First-principles data

Task: estimate the DFT (PBEsol) result for tetragonal NiCoAl2 (P4/mmm).
Answer: enthalpy of formation -0.64 eV per atom

Q: What does HSE06@PBE give for monoclinic CdInS2Cl (P2/m)?
A: The computed minimum direct band gap is 1.486 eV.